K$_{2}$RhAgH$_{6}$ (P$\bar{3}$m1) by r²SCAN → minimum rhodium–hydrogen bond distance d$_{min}$ 1.67 angstrom, minimum silver–hydrogen bond distance d$_{min}$ 2.18 angstrom, minimum potassium–hydrogen bond distance d$_{min}$ 2.84 angstrom
Nb$_{2}$Rh$_{2}$In (P4/mbm) by r²SCAN (remark: metallic, and in good metals electrons carry most of the heat) → Pugh ratio (K/G) 3.10, P-wave velocity V$_{P}$ 5.30 km/s, transverse acoustic velocity 2.51 km/s, average elastic wave velocity v$_{m}$ 2.83 km/s, θ$_{D}$ 327 K, minimum lattice thermal conductivity 0.86 W/mK
BaCaNiF$_{6}$ (P$\bar{3}$1c) by r²SCAN+U → C11 91.2 GPa, C12 54.2 GPa, C13 49.6 GPa, C33 66.7 GPa, C44 31.9 GPa, C15 9.9 GPa
Ca$_{6}$As$_{3}$P (P2$_{1}$/c) by r²SCAN+rVV10 → conduction-band effective mass at 16° from the a axis 0.48 mₑ, electron effective mass perpendicular to that direction 0.52 mₑ
AgAu$_{8}$Ga$_{2}$ (C2/m) by r²SCAN → L* (CIELAB colour) 89, CIELAB a* (+ red, − green) -1, b* 11, CIELAB chroma C* 11
FrUI$_{6}$ (C2) by r²SCAN+U shifted to the HSE06 gap → calculated energy difference ΔE (absorption onset minus band gap) 0.05 eV, direct absorption edge (α = 10 μm⁻¹) 2.03 eV, 589 nm absorption coefficient due to k-conserving transitions 12 per μm, ideal solar cell efficiency η (thickness L = 0.5 μm, direct absorption) 26.4 %
ScAu$_{4}$ZnAl$_{2}$ (R$\bar{3}$m) by r²SCAN → avg. Bader vol. (Sc) 10.9 Å³, avg. Bader vol. (Au) 24.4 Å³, avg. Bader vol. (Zn) 11.0 Å³, avg. Bader vol. (Al) 8.2 Å³
Cs$_{2}$InPuCl$_{6}$ (P2$_{1}$/c) by r²SCAN+U → volume 36.7 Å3/atom
Fe$_{5}$Ge$_{3}$O$_{12}$ (Fdd2) by r²SCAN+U → number of 2p electrons per oxygen atom in filled states 5.1, oxygen 2p band centre (filled states only, valence band top at zero) -4.49 eV
MnTeO3 (Pnma) by r²SCAN+U → number of 2p electrons per oxygen atom in filled states 5.1, oxygen 2p band centre (filled states only, valence band top at zero) -3.57 eV
La$_{2}$NiSi$_{3}$ (Fmmm) by r²SCAN → L* (CIELAB colour) 74, CIELAB a* (+ red, − green) 2, b* 2, CIELAB chroma C* 2
C10H20Cl2N2O2Si2 (P21/c) by r²SCAN+rVV10 → abs(C$_{Q}$) for Cl 24.1 MHz, highest Cl NQR frequency 12.1 MHz
Zr$_{2}$Ni$_{2}$Cu (P4/mbm) by r²SCAN → abs(C$_{Q}$) for Ni 25.6 MHz, highest Ni NQR frequency 13.0 MHz, principal EFG component V$_{zz}$ at the Cu site 3.07 ×10²¹ V/m², EFG asymmetry (Cu) 0.00, abs(C$_{Q}$) for Cu 16.3 MHz, highest Cu NQR frequency 8.17 MHz
CaLaCuSe$_{3}$ (Cmcm) by r²SCAN+rVV10 → C11 114 GPa, C12 34.9 GPa, C13 21.7 GPa, C22 70.4 GPa, C23 36.5 GPa, C33 90.0 GPa
Y$_{4}$MgPd$_{5}$ (P4/mmm) by r²SCAN → minimum magnesium–palladium bond distance d$_{min}$ 2.85 angstrom, minimum yttrium–palladium bond distance d$_{min}$ 3.00 angstrom
SrPb (Cmcm) by r²SCAN → average interband contribution to Im(ε) in the 800–2500 nm range 6.1